An F atom (in F3S; bonded to S; F-S 1.60 Å) of reacted SF4 (split into F3S (on O) and F (on Al)) on clean α-Al2O3(0001) (adsorption density 0.73 nm⁻²) was studied in r²SCAN+rVV10 (remark: other products may be lower), where its height above the adsorbate-free surface's top heavy atom equals 3.5 Å.

gaseous YCl3(PMe3) (name: trichloro(trimethylphosphine)yttrium) was studied in ωB97X-D3(BJ), where its Hirshfeld charge on the Y atom equals 0.60 e, its Hirshfeld charge on each Cl atom equals -0.32 e and its Hirshfeld charge on the trimethylphosphine ligand equals 0.37 e.

Within LAK + Boltzmann transport, fluorite PtAl2(110) under a thin melt-quenched TiN layer (areal atomic density of layer 45 nm⁻², 2 samples averaged, 148 Å² periodic surface cell) (remark: the same calculation in r2SCAN missed its lab check on pure metals; a learned potential made the layer; so thin a layer can crystallize, which makes the result depend on the cell) is found to have a diffuseness 1 - p of electron scattering (share of drift momentum lost, 0 if specular) of 0.877, an added resistivity times thickness per surface of a thick film (averaged over current directions) of 12.78 μΩ cm nm, an added resistivity times thickness per surface of a thick film (current along [1-10]) of 12.16 μΩ cm nm and an added resistivity times thickness per surface of a thick film (current along [001]) of 13.40 μΩ cm nm.

Within DFT-r2SCAN, a suspended (111)-oriented film, 1.78 nm in thickness, of cubic OsSi in Pm-3m (21 atomic planes, both outermost planes Si, [1-21] transport at 300 K) (remark: not checked against measurements) is found to have a ballistic conductance per width (Fermi level shifted by -0.2 eV) of 12.1 G₀/nm, a ballistic conductance per width (Fermi level shifted by -0.1 eV) of 11.9 G₀/nm, a ballistic conductance per width (Fermi level shifted by +0.1 eV) of 9.51 G₀/nm and a ballistic conductance per width (Fermi level shifted by +0.2 eV) of 8.32 G₀/nm.

a shorted capacitor of tetragonal (P4mm) PbZr0.5Ti0.5O3 (001) between Ir(001) electrodes (16 cation planes thick, ending in (Zr,Ti)O2 below and PbO above, ordered alloy, fcc Ir strained to fit the film, abrupt single-domain model, polarized away from the top interface) was studied in PBEsol with a finer k-mesh on r²SCAN+rVV10 geometries (remark: the same calculation in HSE06 missed its lab check; a band edge is near the Fermi level in r2SCAN+rVV10, so carriers may spill into the film), where its electron barrier (interface that the polarization points away from) equals 1.25 eV, its electron barrier (interface that the polarization points toward) equals 0.09 eV, its hole barrier (interface that the polarization points away from) equals 1.16 eV and its hole barrier (interface that the polarization points toward) equals 2.31 eV.

A Zn atom (bonded to 3 O; to 4 O without the defect; 2.29 Å from the defect) at an O vacancy (charge 0; the missing O was bonded to 1 Ga and 3 Zn; nearest metals Zn at 1.2 Å, Ga at 1.9 Å, Zn at 2.3 Å, Zn at 2.6 Å and Zn at 3.6 Å) in amorphous phase of In-Ga-Zn-O with 2:1:2 cation stoichiometry was studied in DFT-r2SCAN (remark: not checked against measurements; a learned potential made the glass; with the core hole its sign may differ), where its initial-state Zn 1s binding-energy shift (relative to its element's mean in the defect-free film) equals 0.59 eV and its initial-state Zn 1s binding-energy shift (relative to the same atom without the defect) equals 0.74 eV.

Within HISS, a technetium dopant on a titanium site (Tc_Ti) in antiferrodistortive SrTiO3 (net magnetization 3 μB (q = 0), 2 μB (q = -1)) (remark: depends on the cell's size; may include a distortion of the host itself; such values missed their lab check) is found to have a relaxation energy (charge 0, from the geometry of charge -1) of 0.86 eV, a Huang Rhys factor (charge 0, from the geometry of charge -1) of 18, an effective phonon energy (charge 0, along the 0/-1 configuration coordinate) of 38 meV, an effective phonon energy (charge -1, along the 0/-1 configuration coordinate) of 38 meV and an emission width at 0 K (hole capture at charge -1) of 0.53 eV.

Within HISS, a Ge vacancy near the interface of a HfO2/SiO2 bilayer on Si0.75Ge0.25(001) strained to match Si (site 7.3 Å inside Si0.75Ge0.25 from interface 4, where the lower (001) face of Si0.75Ge0.25 meets SiO2, with 1 Ge and 3 Si nearest neighbours) (remark: one site in one model; a nearby site is lower; a lower state of another sort isn't counted; the defect moves or rebonds away from this site; not converged with the cell's size; the same calculation in HSE06 missed its lab check) is found to have an effective correlation energy U (charge +1) of 0.48 eV and an effective correlation energy U (charge 0) of 0.20 eV.

Within LAK on r²SCAN geometries, a Zn atom (bonded to 5 O at 1.94 to 2.43 Å) in amorphous Ga-Zn oxide (Ga:Zn = 5:1) (defect-free, quenched sample 5) (remark: such values missed their lab check; a learned potential made the glass) is found to have a quadrupole coupling C_Q of ⁶⁷Zn of 21.3 MHz.

The etch reaction 1/2 Ga2O3(s) + 3 Hdmae(g) → Ga(dmae)3(g) + 1.5 H2O(g) (dmae = 2-dimethylaminoethoxide) of Ga2O3(s) in C2/m was studied in HSE06-D3(BJ)//r²SCAN+rVV10 (remark: only r2SCAN+rVV10 has a lab check's verdict), where its overall reaction energy per atom removed equals 0.57 eV.

Within DFT-r2SCAN, La at the coincidence interface of Cu(111) with β-Si3N4(0001) (one solute atom per 0.50 nm², matched at 9:1 surface cells, rotated by 0°, Si3N4 strained by -0.3% and -0.3%) (remark: not checked against measurements; an idealized interface, with no sites tried inside the Si3N4; the conductor would break within itself first; the fracture surfaces are metastable; includes a transfer of charge that parted faces wouldn't have) is found to have a free-surface segregation energy from a substitutional site in bulk Cu (negative if bound) (solute on the Si3N4 fracture surface) of -5.73 eV.

Within PBE0-D3(BJ)//ωB97X-D3(BJ), the gas-phase ion-pair formation e⁻ + Ti(vinyl)(NMe2)3 → Ti(NMe2)3⁺ + C2H3⁻ + e⁻ (remark: not checked against measurements) is found to have a thermochemical threshold energy at 0 K of 8.15 eV.

the elementary step SiH2I2(ads) → SiHI2(ads) + H(ads) on CO-precovered (5.7 nm⁻²) δ-Ni2Si(100) with Ni termination, indexed in the b < a < c setting (supercell area of 1.05 nm²) was studied in r²SCAN+rVV10//rev-vdW-DF2 (remark: the same calculation in rev-vdW-DF2 missed its lab check on clean surfaces' barriers; the layer rearranges into a higher form than its reference, and a lower one may exist; it may split as it lands; no saddle was found on the path), where its energy of the proposed path's top above the adsorbed reactant equals 0.00 eV.

The band of the symmetric C-H stretch of CH3 bonded to Si (one mode per cell) at the reacting site after the step SiMe3(NMe2) → SiMe3* + NMe2* on bare Mo(110) (1.1 nm² cell) was studied in rev-vdW-DF2 (remark: the product may have lower forms), where its mean length of the stretching bonds equals 1.104 Å.

An N atom (in Cl3H2NTa; bonded to 2 H and Ta) of the adsorbed product of the step O-TaCl4* + NH3 → O-TaCl3(NH2)* + HCl (earlier: TaCl5 binds at O-H and loses Cl as HCl) on α-cristobalite SiO2(101) surface with 4.9 single silanol groups per nm² (adsorption density 0.61 nm⁻²) was studied in HSE06 ΔSCF on r²SCAN+rVV10 geometries (remark: not checked against measurements; the product may have lower forms), where its core-level N 1s binding-energy shift (relative to N bonded to 3 H in gaseous NH3) equals -0.91 eV.

Within harmonic transition-state theory on rev-vdW-DF2, the transfer of a single fluorine atom from adsorbed Al(N(CH3)2)F2 to the aluminum-terminated Ni2Al3(10-11) surface leaving adsorbed Al(N(CH3)2)F (remark: this method missed its lab check on barriers) is found to have a log10 of the forward rate constant in s⁻¹ (200 °C) of 7.3, a log10 of the forward rate constant in s⁻¹ (300 °C) of 8.3, a log10 of the forward rate constant in s⁻¹ (400 °C) of 9.0, a log10 of the backward rate constant in s⁻¹ (300 °C, per site at unit coverages) of 10.8 and a log10 of the reaction probability per collision from the gas (300 °C) of 0.0.